Calculated properties

A neutral vacant Rh site in MgTaRh2 [I4/mmm, No. 139] (32-site supercell) was studied in r²SCAN, where its mean radial shift ⟨Δr⟩ of the defect's first neighbours (negative if inward) equals -0.031 Å and its maximum host-atom displacement equals 0.107 Å. Within r²SCAN, a neutral vacant vanadium site (site 2 of 4) in Hf3V8Mo [Cm, No. 8] (36-site supercell) is found to have a mean radial shift ⟨Δr⟩ of the defect's first neighbours (negative if inward) of 0.014 Å and a maximum host-atom displacement of 0.279 Å. A neutral vacant O site (site 4 of 10) in Li6CuB4O10 [P1, No. 1] (42-site supercell) was studied in GGA-PBEsol, where its mean radial shift ⟨Δr⟩ of the defect's first neighbours (negative if inward) equals -0.752 Å and its maximum host-atom displacement equals 1.707 Å. Within HSE, a neutral O vacancy (site 1 of 3) in Sr2Sb2O7 [Imma] (44-atom cell) is found to have a mean radial shift ⟨Δr⟩ of the defect's first neighbours (negative if inward) of -0.066 Å and a maximum host-atom displacement of 0.149 Å. Within r²SCAN, a neutral vacant Hf site in HfZr2O [Pnna, No. 52] (32-site supercell) is found to have a mean radial shift ⟨Δr⟩ of the defect's first neighbours (negative if inward) of 0.127 Å and a maximum host-atom displacement of 0.135 Å. A neutral Zn vacancy (site 1 of 4) in HfZr3Zn8 [P3m1] (36-atom cell) was studied in r²SCAN, where its mean radial shift ⟨Δr⟩ of the defect's first neighbours (negative if inward) equals -0.042 Å and its maximum host-atom displacement equals 0.069 Å. Within r²SCAN, a neutral vacant Hg site in MgHgTe2 [P-4m2, No. 115] (32-site supercell) is found to have a mean radial shift ⟨Δr⟩ of the defect's first neighbours (negative if inward) of -0.237 Å and a maximum host-atom displacement of 0.239 Å. A neutral Hg-on-Cs antisite in Cs2SnHgBr6 [R-3] (30-atom cell) was studied in GGA-PBEsol, where its mean radial shift ⟨Δr⟩ of the defect's first neighbours (negative if inward) equals 0.034 Å and its maximum host-atom displacement equals 0.248 Å. Within r²SCAN, a neutral Ge antisite on the Si site in LaIrGe2Si [I4mm, No. 107] (25-site supercell) is found to have a mean radial shift ⟨Δr⟩ of the defect's first neighbours (negative if inward) of 0.057 Å and a maximum host-atom displacement of 0.059 Å. A neutral vacant Al site (site 1 of 5) in Al5P4As [Cm, No. 8] (50-site supercell) was studied in r²SCAN (remark: doubtful: the run may have ended in a false, metastable or unconverged electronic or spin state), where its mean radial shift ⟨Δr⟩ of the defect's first neighbours (negative if inward) equals -0.164 Å and its maximum host-atom displacement equals 0.411 Å. A neutral vacant Rh site in RhCu5 [R32, No. 155] (24-site supercell) was studied in r²SCAN, where its mean radial shift ⟨Δr⟩ of the defect's first neighbours (negative if inward) equals -0.041 Å and its maximum host-atom displacement equals 0.052 Å. A neutral vanadium antisite on the Au site in VPd2Au2 [I4/mmm, No. 139] (25-site supercell) was studied in r²SCAN, where its mean radial shift ⟨Δr⟩ of the defect's first neighbours (negative if inward) equals -0.043 Å and its maximum host-atom displacement equals 0.054 Å. Within r2SCAN+rVV10, a neutral Te antisite on the Mo site (next to 6 Te) in WMo3S2Te6 [Imm2, No. 44] (24-site supercell) is found to have a mean radial shift ⟨Δr⟩ of the defect's first neighbours (negative if inward) of 0.342 Å and a maximum host-atom displacement of 0.732 Å. A neutral vacant In site in InSnI3 [R-3, No. 148] (30-site supercell) was studied in r²SCAN, where its mean radial shift ⟨Δr⟩ of the defect's first neighbours (negative if inward) equals 0.043 Å and its maximum host-atom displacement equals 0.234 Å. Within r²SCAN, a neutral vacant Ge site (site 2 of 3) in Ge3Si [Pmc2_1, No. 26] (32-site supercell) (remark: doubtful: the result may have an error that comes from the set-up or the analysis) is found to have a mean radial shift ⟨Δr⟩ of the defect's first neighbours (negative if inward) of -0.599 Å. Within HSE, a neutral vacant Se site in Zn4S2SeTe [P-4m2, No. 115] (32-site supercell) is found to have a mean radial shift ⟨Δr⟩ of the defect's first neighbours (negative if inward) of -0.127 Å and a maximum host-atom displacement of 0.726 Å. Within r2SCAN+D3(BJ), a neutral vacant Pt site (site 1 of 3) in TiPt3SSe7 [Cm, No. 8] (24-site supercell) is found to have a mean radial shift ⟨Δr⟩ of the defect's first neighbours (negative if inward) of -0.128 Å and a maximum host-atom displacement of 0.717 Å. Within r²SCAN, a neutral Sn vacancy in ZrPdNiSn [F-43m] (32-atom cell) is found to have a mean radial shift ⟨Δr⟩ of the defect's first neighbours (negative if inward) of -0.468 Å and a maximum host-atom displacement of 1.036 Å. A neutral vacant Rh site (13-fold site) in YSc2Rh3 [P4/mmm, No. 123] (24-site supercell) was studied in r²SCAN, where its mean radial shift ⟨Δr⟩ of the defect's first neighbours (negative if inward) equals -0.004 Å and its maximum host-atom displacement equals 0.056 Å. A neutral Ca vacancy in Ca2Ni3AgSb4 [P-4m2] (30-atom cell) was studied in r²SCAN, where its mean radial shift ⟨Δr⟩ of the defect's first neighbours (negative if inward) equals -0.011 Å and its maximum host-atom displacement equals 0.069 Å. Within r²SCAN, a neutral vacant Ta site in TiTaSn4 [I4/mcm, No. 140] (24-site supercell) is found to have a mean radial shift ⟨Δr⟩ of the defect's first neighbours (negative if inward) of -0.048 Å and a maximum host-atom displacement of 0.128 Å. A neutral vacant O site in AgBi3O4Br2 [Amm2, No. 38] (30-site supercell) was studied in r²SCAN, where its mean radial shift ⟨Δr⟩ of the defect's first neighbours (negative if inward) equals -0.127 Å and its maximum host-atom displacement equals 1.316 Å. A neutral vacant O site (3-fold site) in MgC2O4 [P2_1/c, No. 14] (28-site supercell) was studied in r²SCAN, where its mean radial shift ⟨Δr⟩ of the defect's first neighbours (negative if inward) equals -0.119 Å and its maximum host-atom displacement equals 0.199 Å. Within r²SCAN, a neutral vacant Ni site in Fe4CoPd2Ni [P4/mmm, No. 123] (32-site supercell) is found to have a mean radial shift ⟨Δr⟩ of the defect's first neighbours (negative if inward) of -0.011 Å and a maximum host-atom displacement of 0.016 Å. Within r²SCAN, a neutral Ag-on-Au antisite (next to 4 Ag and 8 Au) in Au2Ag [I41/amd] (24-atom cell) is found to have a mean radial shift ⟨Δr⟩ of the defect's first neighbours (negative if inward) of -0.002 Å and a maximum host-atom displacement of 0.012 Å. Within r²SCAN, a neutral vacant Co site in RuCo2Cu [P4/mmm, No. 123] (32-site supercell) is found to have a mean radial shift ⟨Δr⟩ of the defect's first neighbours (negative if inward) of -0.013 Å and a maximum host-atom displacement of 0.039 Å. A neutral vacant Pd site in BaMg4Pd [Pmma, No. 51] (24-site supercell) was studied in r²SCAN, where its mean radial shift ⟨Δr⟩ of the defect's first neighbours (negative if inward) equals 0.068 Å and its maximum host-atom displacement equals 0.130 Å. A neutral vacant Cu site in infinite-layer BaCuO2 (32-site supercell) was studied in r²SCAN, where its mean radial shift ⟨Δr⟩ of the defect's first neighbours (negative if inward) equals 0.197 Å and its maximum host-atom displacement equals 0.197 Å. A neutral Al vacancy in Ca2Rh4AlSi3 [P-4m2] (40-atom cell) was studied in r²SCAN, where its mean radial shift ⟨Δr⟩ of the defect's first neighbours (negative if inward) equals -0.305 Å and its maximum host-atom displacement equals 0.307 Å. Within r²SCAN, a neutral vacant K site (site 2 of 3) in K5F4Cl [R-3m, No. 166] (40-site supercell) is found to have a mean radial shift ⟨Δr⟩ of the defect's first neighbours (negative if inward) of 0.142 Å and a maximum host-atom displacement of 0.227 Å. A neutral Nb antisite on the Ti site (site 1 of 2) in ZrTi4NbN6 [P2/m, No. 10] (24-site supercell) was studied in r²SCAN, where its mean radial shift ⟨Δr⟩ of the defect's first neighbours (negative if inward) equals 0.057 Å and its maximum host-atom displacement equals 0.117 Å. A neutral In antisite on the Hf site in MgIn2HfO6 [R3, No. 146] (40-site supercell) was studied in r²SCAN, where its mean radial shift ⟨Δr⟩ of the defect's first neighbours (negative if inward) equals 0.067 Å and its maximum host-atom displacement equals 0.090 Å.